DFT results

HSE06 run on monoclinic ordered In0.625Ga0.375As [Pm], Sn dopant on an As site (Sn_{As}) (site 4 of 8), on 1 of 16 sublattice sites (remark: doubtful) finished: total magnetic moment per cell = 0.000 Bohr magnetons, largest single-site spin moment (m_max) = 0.000 Bohr magnetons
r2SCAN run on rhombohedral Ga4Al2N5P [R3], neutral vacant N site (Va_{N}) (site 1 of 3), 24 atoms/cell finished: total magnetic moment per cell = 0.998 Bohr magnetons, largest single-site spin moment (m_max) = 0.075 Bohr magnetons
r²SCAN+rVV10 run on rhombohedral Al3B2N5 [R3m], neutral vacant N site (Va_{N}) (site 5 of 5), 40 atoms/cell finished: total magnetic moment per cell = 1 Bohr magnetons, largest single-site spin moment (m_max) = 0.063 Bohr magnetons
PBEsol run on LiNbO3-type MgTiO3 [R3c], Mo substituting for Ti, 1 in 8 finished: total magnetic moment per cell = 1.999 Bohr magnetons, largest single-site spin moment (m_max) = 1.359 Bohr magnetons
LDA run on monoclinic GeGa4Se7 [Pc], neutral vacant Ge site (Va_{Ge}), 48 atoms/cell finished: total magnetic moment per cell = 1.98 Bohr magnetons, largest single-site spin moment (m_max) = 0.410 Bohr magnetons
r2SCAN run on cubic La2Sn2O7 [Fd-3m], Ca dopant on a La site (Ca_{La}), on 1 of 8 sublattice sites (remark: doubtful: the moment doesn't fit the electron count, so bands are partly filled on this k-mesh) finished: total magnetic moment per cell = 0.691 Bohr magnetons, largest single-site spin moment (m_max) = 0.087 Bohr magnetons
MGGAC run on hexagonal Zr2MoB6 [P6/mmm], Ti dopant on a Zr site (Ti_{Zr}), on 1 of 12 sublattice sites (remark: doubtful: the cells may be in different spin or electronic states, so their differences needn't come from the stated change) finished: total magnetic moment per cell = 0.004 Bohr magnetons
mTASK run on CBiO3, neutral C vacancy in a sheet, 40-atom cell finished: total magnetic moment per cell = 4 Bohr magnetons, largest single-site spin moment (m_max) = 0.767 Bohr magnetons